DFT (PBEsol) run on Cu2RhTi2Al (space group I4/mmm) finished: theoretical band gap = 0.00 eV
HSE06 hybrid DFT run on GdPdSb (space group P6_3mc, hexagonal), (10-10) facet, 15.8 Å thick finished: theoretical band gap = 0.00 eV
HSE06 hybrid DFT run on InGa3P3As (space group R3m, rhombohedral), (11-20) facet, 9.9 Å thick finished: theoretical band gap = 1.52 eV
HSE06+D3(BJ) run on Sn2O3 (space group C2/m, monoclinic), two-dimensional crystal, 2L finished: theoretical band gap = 2.49 eV
DFT (PBEsol) run on Ti4GaC2As (space group P-6m2, hexagonal), (11-20) facet, 7.7 Å thick finished: theoretical band gap = 0.00 eV
HSE06 hybrid DFT run on MgMnAu2, slab cut parallel to the (110) plane, ≈9 Å thick, Mg → Al substitution at the outermost Mg sites finished: theoretical band gap = 0.00 eV
r2SCAN+SOC run on TaNbW2 (space group P4/mmm, tetragonal), (110) facet, 11.3 Å thick finished: theoretical band gap = 0.00 eV
HISS run on CsRbZn2P2 (space group P-3m1, trigonal) finished: theoretical band gap = 1.55 eV
MS2 run on Na2Li2PbSb2 (space group R-3m, rhombohedral) finished: theoretical band gap = 0.79 eV
BEEF-vdW run on Pd2AgGa, slab cut parallel to the (110) plane, thickness ≈ 8 Å finished: theoretical band gap = 0.00 eV
LDA+SOC run on Ti3Se (space group Pm-3n) finished: theoretical band gap = 0.00 eV
HSE12s run on HfPd5In4 (space group P4/mmm, tetragonal) finished: theoretical band gap = 0.00 eV
r2SCAN meta-GGA run on PtAg (space group Pmmn) (remark: doubtful) finished: theoretical band gap = 0.00 eV
r2SCAN+D3(BJ) run on BaSr3S4 (space group P4/mmm, tetragonal), (110) facet, 9.1 Å thick finished: theoretical band gap = 2.78 eV
r2SCAN+rVV10 run on CoAg (space group P-3m1, trigonal), (10-10) facet, 4.7 Å thick finished: theoretical band gap = 0.00 eV
r2SCAN+D3(BJ) run on InClBr2 (space group C2), sheet, 3 layers finished: theoretical band gap = 3.44 eV
HISS run on Ta3WSe8 (space group Cm, monoclinic) finished: theoretical band gap = 0.00 eV
DFT (PBEsol) run on MgCN2 (space group Pnma, orthorhombic) finished: theoretical band gap = 4.28 eV
r2SCAN meta-GGA run on Cd2SnGeP4 (space group I-4, tetragonal) finished: theoretical band gap = 1.01 eV
HSE06 hybrid DFT run on Co3Si4 (space group C2/m) finished: theoretical band gap = 0.00 eV
HSE12 run on FeNi2 (space group P-62m, hexagonal), (10-10) facet, 11.7 Å thick finished: theoretical band gap = 0.00 eV
r2SCAN meta-GGA run on antifluorite Mg2C, (110) facet, 11.5 Å thick finished: theoretical band gap = 0.80 eV
r2SCAN meta-GGA run on Li2AlPt3Pd6 (space group C2/m, monoclinic) finished: theoretical band gap = 0.00 eV
r2SCAN meta-GGA run on CaYIr, (110) film, about 7 Å thick, with La for the outermost Ca finished: theoretical band gap = 0.00 eV